We ran r²SCAN on Y4AsN2Se (P2/m) and found that its mean distance from the N site to its 6 nearest neighbours is 2.521 Å.

We ran r²SCAN on Ta2Nb4As3N3 (Cm) and found that its mean distance from the N site to its 6 nearest neighbours is 2.333 Å.